Calculations on the B-B pair (B_Si–B_Si) in 4H-carborundum (4H polytype, charge -1, C1 symmetry) with HSE06 at r²SCAN's lattice yield a mean B–C distance over 3 neighbors of the defect B with the shorter nearest-C distance of 1.655 Å and a B–C bond length (4th shortest at the defect) of 1.674 Å.